crystal  space group  case  functional  result  measured
SiSn  C2/c  +1% isotropic strain within the (001) plane  GFN1-xTB (tight binding)  energy relative to the unstrained cell 1.382 meV/atom; mean in-plane stress, positive in tension 0.844 GPa  -
zirconium titanium oxide (ZrTiO$_4$)  Pnc2  -  DFT-PBEsol  static dielectric constant 40.7  ZrTiO4 (disordered (high-temperature form), Pbcn): static permittivity = 42.4 (ceramic, at 8.3 GHz, 94% dense, quenched, cation-disordered)